crystal; space group; system; functional; result
Ga₂AlNP₂; I4̄m2, No. 119; +3% uniaxial strain along [001]; revPBE0; theoretical smallest direct gap 2.012 eV
ThCdNAs; R3̄m, No. 166; +1.5% uniaxial strain along [11-20]; HSE06; "theoretical smallest direct gap 1.224 eV; energy relative to the unstrained cell 1.832 meV/atom; uniaxial stress, positive in tension 1.867 GPa"